Simulation summary

Compound; Symmetry; Functional; Shortest Mn–neighbor distance in the first coordination shell [angstrom]; First-shell Mn bond distance (max.) [angstrom]
C₄MnNS₅; C2/c; rVV10; 1.704; 1.845
NbMn₂Te₆; C2/m; rVV10; 2.638; 2.742